Calculated properties

crystal, case, theory, remark, result
reaction Al(hfac)(CH3)2* → Al(hfac)(CH3)* + CH3* on Al/Cu-terminated θ-CuAl2(101), hfac: hexafluoroacetylacetonate, r²SCAN+rVV10//rev-vdW-DF2, "the same calculation in rev-vdW-DF2 missed its lab check; the barrier may be far too high, as the top wasn't joined to the reactant; no saddle, as the path falls straight to the products", "E_max(proposed path) − E(adsorbed reactant) 0.60 eV; highest energy on the proposed pathway, relative to the vapour-phase reactant -1.42 eV"
step HCOOH* → COOH* + H* on TMM-precovered Ru(0001) (2.9 TMM/nm²), "1.02 nm² cell, tmm: trimethylenemethane", optB88-vdW//rev-vdW-DF2, "the same calculation in rev-vdW-DF2 missed its lab check on clean surfaces' barriers; the barrier may be far too high, as the top wasn't joined to the reactant; no saddle, as the path falls straight to the products", "E_max(proposed path) − E(adsorbed reactant) 0.60 eV; highest energy on the proposed pathway, referenced to products adsorbed on separate slabs 1.01 eV"
the reaction SiHI3* → SiHI2* + I* on Co/Si-terminated CoSi2(110), -, r²SCAN+rVV10//rev-vdW-DF2, "the same calculation in rev-vdW-DF2 missed its lab check; an earlier saddle may be higher; it probably has a faster way to split; no saddle, and the path may rise further", "E_max(proposed path) − E(adsorbed reactant) 0.22 eV; highest energy on the proposed pathway, relative to the vapour-phase reactant -0.99 eV"
surface reaction HI(a) → H(a) + I(a) over Si-terminated NbSi₂(101̄2) precovered by Si at 9.8 per nm², surface cell area 1.53 nm², RPBE//rev-vdW-DF2, "an adsorbed state may be short-lived; no saddle, as the path falls straight to the products; the reactant is unbound in this method, so this means little; the top lies below the separated reactants or products", E_max(proposed path) − E(adsorbed reactant) -0.15 eV
Mo(NH₃)I₃* dissociation to MoI₃* + NH₃* on β-Mo₂N(001) (Mo/N termination), -, r²SCAN+rVV10//rev-vdW-DF2, "the same calculation in rev-vdW-DF2 missed its lab check; may include the slab's own magnetism; close to its periodic image, so may depend on the cell's size; no saddle, as the path falls straight to the products; further bonds break past the saddle", E_max(proposed path) − E(adsorbed reactant) 0.03 eV
the reaction Al(CH3)I* → Al(CH3)* + I* on Al-terminated D023-ZrAl3(110), -, RPBE//rev-vdW-DF2, no saddle was found on the path; the top lies below the separated reactants or products, E_max(proposed path) − E(adsorbed reactant) -0.07 eV
the reaction Ir(CH2CHCHCH2)(Cp)* → Ir(CH2CHCHCH2)* + (Cp)* on Ir(100), -, RPBE//rev-vdW-DF2, "no saddle was found on the path; the reactant is unbound in this method, so this means little", E_max(proposed path) − E(adsorbed reactant) 0.24 eV
reaction Ni(CO)* → Ni* + CO* on Ni/Si-terminated NiSi(010) (axes b < a < c), -, rev-vdW-DF2, this method missed its lab check; the surface itself rearranges; no saddle was found on the path, E_max(proposed path) − E(adsorbed reactant) 0.49 eV
"AlH(CH₃)₂* dissociation to AlH(CH₃)* + CH₃* on Rh-precovered RhAl(110) (Al/Rh termination, 15.8 Rh adatoms nm⁻²)", surface cell area 1.01 nm², r²SCAN+rVV10//rev-vdW-DF2, "the same calculation in rev-vdW-DF2 missed its lab check on clean surfaces' barriers; a bond is so stretched that an adsorbate may be little more than its pieces; a pose with a barely broken bond is lower; an adsorbed state may be short-lived; it may split as it lands; the barrier may be far too high, as the top wasn't joined to the reactant; no saddle, as the path falls straight to the products", E_max(proposed path) − E(adsorbed reactant) 0.29 eV
reaction Mo((CH3)3CN)2(N(CH3)2)2* → Mo((CH3)3CN)2(N(CH3)2)* + N(CH3)2* on Si-terminated Mo5Si3(110), -, optB88-vdW//rev-vdW-DF2, "the same calculation in rev-vdW-DF2 missed its lab check; the barrier may be far too high, as the top wasn't joined to the reactant; no saddle, as the path falls straight to the products", "E_max(proposed path) − E(adsorbed reactant) 0.41 eV; highest energy on the proposed pathway, relative to the vapour-phase reactant -2.03 eV"
reaction Al(CH3CH(CH2)CH3)2I* → Al(CH3CH(CH2)CH3)I* + CH3CH(CH2)CH3* on Al/Cu-terminated η2-CuAl(001) (axes b < c < a), -, optB88-vdW//rev-vdW-DF2, the same calculation in rev-vdW-DF2 missed its lab check; no saddle was found on the path, "E_max(proposed path) − E(adsorbed reactant) 0.05 eV; highest energy on the proposed pathway, relative to the vapour-phase reactant -2.04 eV"
adsorbed AlI₃ → adsorbed AlI₂ + adsorbed I on Al/Ni-terminated NiAl(110) bearing 1.2 iPr-amd ligands per nm², "1.64 nm² cell, iPr-amd: N,N'-diisopropylacetamidinate", rev-vdW-DF2, this method missed its lab check on clean surfaces' barriers; a bond is so stretched that an adsorbate may be little more than its pieces; an adsorbed state may be short-lived; it may split as it lands; no saddle was found on the path; the top lies below the separated reactants or products, E_max(proposed path) − E(adsorbed reactant) -0.02 eV
the reaction AlH3(N(CH3)3)* → AlH3* + N(CH3)3* on Al-terminated Al3Ti(110) precovered with 3.6 N(CH3)2 per nm², 1.4 nm² cell, optB88-vdW//rev-vdW-DF2, "the same calculation in rev-vdW-DF2 missed its lab check on clean surfaces' barriers; an adsorbed state may be short-lived; it may split as it lands; getting through the layer probably has a higher barrier; no saddle, as the path falls straight to the products", E_max(proposed path) − E(adsorbed reactant) 0.04 eV
the reaction MoO2F2* → MoO2F* + F* on Mo(110) precovered with 10.7 Si per nm², 1.12 nm² cell, r²SCAN+rVV10//rev-vdW-DF2, "the same calculation in rev-vdW-DF2 missed its lab check on clean surfaces' barriers; the surface itself rearranges; an adsorbed state may be short-lived; no saddle, as the path falls straight to the products", E_max(proposed path) − E(adsorbed reactant) 0.26 eV
Al(C₂H₅)₃* → Al(C₂H₅)₂* + C₂H₅* on CH₂CHCH₂-precovered (2.2 nm⁻²) Al/Co-terminated CoAl(110), surface cell area 0.91 nm², RPBE//rev-vdW-DF2, "an adsorbed state may be short-lived; no saddle, as the path falls straight to the products; the reactant is unbound in this method, so this means little", E_max(proposed path) − E(adsorbed reactant) 0.42 eV
the reaction Ta(HCl)NCl4* → TaNCl4* + HCl* on N-terminated ε-TaN(10-11), -, optB88-vdW//rev-vdW-DF2, "the same calculation in rev-vdW-DF2 missed its lab check; no saddle, as the path falls straight to the products; a reactant or product has no intact minimum; further bonds break past the saddle", E_max(proposed path) − E(adsorbed reactant) 0.20 eV
the reaction RhH(CO)4* → RhH(CO)3* + CO* on Rh(111) precovered with 7.9 O per nm², 1.01 nm² cell, RPBE//rev-vdW-DF2, "a ligand is bound by another atom than usual; the layer rearranges into a higher form than its reference, and a lower one may exist; an adsorbed state may be short-lived; it may split as it lands; the search may have missed a lower arrangement of the layer; no saddle, and the path may rise further; the reactant is unbound in this method, so this means little", E_max(proposed path) − E(adsorbed reactant) 0.13 eV
"Al(CH₃CH(CH₂)CH₃)3Cl → Al(CH₃CH(CH₂)CH₃)3 + Cl (all species adsorbed, Ni₂Al₃(101̄1), Al termination)", -, optB88-vdW//rev-vdW-DF2, the same calculation in rev-vdW-DF2 missed its lab check; no saddle was found on the path, E_max(proposed path) − E(adsorbed reactant) 0.42 eV
dissociation of adsorbed Ir(CH₂CHCH₂) into adsorbed Ir and adsorbed CH₂CHCH₂ on Si-terminated IrSi(011) (axes b < a < c) precovered with 15.3 Si atoms/nm², surface cell area 1.57 nm², r²SCAN+rVV10//rev-vdW-DF2, the same calculation in rev-vdW-DF2 missed its lab check on clean surfaces' barriers; the surface itself rearranges; an adsorbed state may be short-lived; the layer is metastable; no saddle was found on the path, "E_max(proposed path) − E(adsorbed reactant) 0.72 eV; highest energy on the proposed pathway, referenced to products adsorbed on separate slabs 0.37 eV"